PuP2S6 [P4_2/m] was studied in r2SCAN+rVV10, where its bulk over shear modulus equals 1.97, its longitudinal sound speed equals 3.29 km/s, its transverse sound speed equals 1.81 km/s, its mean sound speed equals 2.02 km/s, its Debye temperature equals 205 K and its minimum lattice thermal conductivity equals 0.45 W/(m K). NaSr3Be3(BO3)3F4 [R3m] was studied in r²SCAN, where its bulk over shear modulus equals 2.60, its longitudinal sound speed equals 5.96 km/s, its transverse sound speed equals 3.01 km/s, its mean sound speed equals 3.37 km/s, its Debye temperature equals 443 K and its minimum lattice thermal conductivity equals 1.3 W/(m K). Within r²SCAN, YNi4Cu8 intermetallic [I4/mmm] (remark: metallic, and in good metals electrons carry most of the heat) is found to have a bulk over shear modulus of 2.64, a longitudinal sound speed of 5.25 km/s, a transverse sound speed of 2.63 km/s, a mean sound speed of 2.95 km/s, a Debye temperature of 380 K and a minimum lattice thermal conductivity of 1.1 W/(m K). Y2Mn2O7 [Fd-3m] was studied in r2SCAN+U, where its bulk over shear modulus equals 1.70, its longitudinal sound speed equals 8.20 km/s, its transverse sound speed equals 4.71 km/s, its mean sound speed equals 5.24 km/s, its Debye temperature equals 699 K and its minimum lattice thermal conductivity equals 2.0 W/(m K).